DFT results

Q: What does DFT (r2SCAN) give for Pd₅SrAs₃ [Cmcm, #63]?
A: The ε2 at 3 eV excluding the intraband (Drude) term is 8.5 and the ε2 at 5 eV excluding the intraband (Drude) term is 6.2.

Task: estimate the DFT (r2SCAN) result for BaPtZn2P [I4mm].
Answer: ε2 at 3 eV excluding the intraband (Drude) term 14 and ε2 at 5 eV excluding the intraband (Drude) term 7.3

Q: What does DFT (r2SCAN) give for Zn₉Mg₂Sr₃ [Immm, #71]?
A: The reflectance at 450 nm is 66 %, the reflectance at 550 nm is 68 %, the reflectance at 633 nm is 68 % and the reflectance at 650 nm is 68 %.

Task: estimate the DFT (r2SCAN) result for Pd₃NbMg₂ [P4/mmm, #123].
Answer: unscreened Drude ħω_p 5.26 eV, lowest plasmon energy ħω_pl 10.09 eV, Q_LSP (−ε′/ε″) at 633 nm 0.65, opaque-surface solar absorptance α_sol 34 %, luminous transmittance T_lum for a 10 nm thin film 30 % and width of the hyperbolic frequency range 0.00 eV